Calculated properties

| Formula | Space group | System | Theory | Remark | Theoretical E<sub>gap</sub> [eV] | expt. |
|---|---|---|---|---|---|---|
| Hf2ZrGeO8 | P-42m | - | DFT (r2SCAN) | - | 4.5 | - |
| barium cadmium uranium oxide Ba<sub>2</sub>CdUO<sub>6</sub> | Fm-3m, No. 225 | - | hybrid DFT (HSE06) | - | 3.7 | - |
| FeSnPb | Ima2 | spins alternating (001) planes | r2SCAN+rVV10 | - | 0.0 | - |
| NpH2 | Fm-3m | +2.4% biaxial strain in the (001) plane | hybrid DFT (HSE06) | not the ground state | 0.0 | - |
| Cu<sub>4</sub>As<sub>6</sub>N<sub>12</sub>O | I-43m, No. 217 | pressure: 3 GPa | hybrid DFT (HSE06) | - | 0.0 | - |
| Sb<sub>4</sub>S<sub>3</sub>Se<sub>2</sub>Te | P3m1, No. 156 | - | HSEsol | - | 0.6 | - |
| PbSi<sub>4</sub>C<sub>5</sub> | Cm, No. 8 | - | TPSS | - | 0.8 | - |
| potassium sodium tantalum oxide KNaTa<sub>2</sub>O<sub>6</sub> | Amm2, No. 38 | (100) plane strained biaxially by +1.5% | DFT (PBEsol) | - | 2.3 | - |
| indium bismuth sulfide InBiS<sub>2</sub> | R-3m, No. 166 | - | DFT (PBEsol) | - | 0.0 | - |
| gallium aluminum arsenide Ga<sub>3</sub>Al<sub>2</sub>As<sub>5</sub> | I-4m2, No. 119 | uniaxial strain ∥ [100]: -1.5% | DFT (r2SCAN) | - | 1.4 | Al0.40Ga0.60As (alloy, F-43m): band gap 1.92 eV (film, 296 K, band-edge photoluminescence peak energy, composition by AES) |
| NbPt<sub>4</sub>S<sub>6</sub>Se<sub>4</sub> | P3m1, No. 156 | - | DFT (PBEsol) | - | 0.0 | - |
| SrLaBiZrO<sub>6</sub> | R3, No. 146 | - | r2SCANh | - | 4.5 | - |